{"formula": "CoCu5S8", "sg": "R-3m", "xc": "DFT-LDA", "remark": "doubtful: it includes the strain energy of another functional's geometry", "E_mix (ref. Co3S4 and Cu3S4, both Fd-3m) [meV atom⁻¹]": -29.55}